First-principles data

CsCuI3 [#139] | r²SCAN | ρ 4.88 g/cm³ | formation energy with respect to competing phases 3 meV per atom | cohesive energy 2.49 eV/atom
Cs3CdBr5 [#140] | r2SCAN+rVV10 | ρ 4.31 g/cm³ | formation energy with respect to competing phases 12 meV per atom | cohesive energy 2.97 eV/atom
ErSCl [Pmmn] | GGA-PBE | ρ 4.27 g/cm³ | formation energy with respect to competing phases -11 meV per atom
Ce3NiSb6 [#12] | r²SCAN | ρ 7.33 g/cm³ | formation energy with respect to competing phases 30 meV per atom | cohesive energy 4.07 eV/atom | electronic density of states at the Fermi level N(EF) 0.72 per eV per atom
Ti2AgC [#194] | r²SCAN | ρ 6.34 g/cm³ | cohesive energy 5.49 eV/atom | electronic density of states at the Fermi level N(EF) 0.62 per eV per atom
Mn3CrS3Cl3 [C2/m] | GGA-PBE | ρ 3.27 g/cm³ | formation energy with respect to competing phases 57 meV per atom | cohesive energy 3.75 eV/atom
CrMoO4 [#12] | r2SCAN+U | ρ 5.64 g/cm³
cobalt metagermanate [#161] | r2SCAN+U | ρ 6.23 g/cm³
Ru2MnGe [#63] | r²SCAN | ρ 10.20 g/cm³ | formation energy with respect to competing phases 50 meV per atom | cohesive energy 5.23 eV/atom | electronic density of states at the Fermi level N(EF) 0.45 per eV per atom
TlSbSe2 [P-1] | r2SCAN+rVV10 | ρ 6.91 g/cm³ | cohesive energy 3.02 eV/atom
Ba4Mn2TiSiO12 [R-3m] | r²SCAN | ρ 6.08 g/cm³ | formation energy with respect to competing phases 35 meV per atom | cohesive energy 5.84 eV/atom
Pb2BrCl3 [Pmn21] | r2SCAN+rVV10 | ρ 6.05 g/cm³ | formation energy with respect to competing phases 26 meV per atom | cohesive energy 3.28 eV/atom
Ca6Cu2Sn2Se9 [#166] | r²SCAN | ρ 4.64 g/cm³ | formation energy with respect to competing phases 54 meV per atom | cohesive energy 4.15 eV/atom
Ni2Al2Si [#164] | r²SCAN | ρ 5.11 g/cm³ | formation energy with respect to competing phases 54 meV per atom | cohesive energy 4.78 eV/atom | electronic density of states at the Fermi level N(EF) 0.31 per eV per atom
EuRh2In [#63] | GGA-PBE | ρ 9.56 g/cm³ | formation energy with respect to competing phases 128 meV per atom | cohesive energy 4.30 eV/atom | electronic density of states at the Fermi level N(EF) 1.54 per eV per atom
SrCoN [#131] | r²SCAN | ρ 5.26 g/cm³ | cohesive energy 4.35 eV/atom | electronic density of states at the Fermi level N(EF) 0.06 per eV per atom